DFT results

tetragonal Zr2MoGe2 [P4/mbm], +3% (100) biaxial strain
functional: DFT (PBEsol)
remark: doubtful: the k-mesh, or the interpolation on it, may be too coarse
density of states N(E) averaged over approximately EF ± 0.2 eV: 0.335 states/eV per atom